When Ag substituting for In (Ag(In)) (11-fold site) in ZrPtIn5 (P4/mmm) (1 out of 20) is calculated with rMS-RPBEl (remark: doubtful: it includes the strain energy of another functional's geometry), the substitution energy E_sub is -0.36 eV.
We ran MACE-MPA-0 (machine-learned potential) on Cd substituting for In (Cd(In)) (next to 6 Cu) in CoCuIn2 (P6/mmm) (1 out of 18) and found that its substitution energy E_sub is 0.06 eV.
We ran rMS-RPBEl on Ta substituting for Nb (Ta(Nb)) (site 3 of 3) in Nb3WV2C6 (Pm) (1 out of 6) (remark: doubtful: it includes the strain energy of another functional's geometry) and found that its substitution energy E_sub is -0.02 eV.
When Zn substituting for Pt (Zn(Pt)) in Sc4RhPt2Pd (R-3m) (1 out of 8) is calculated with r2SCAN, the substitution energy E_sub is 1.86 eV.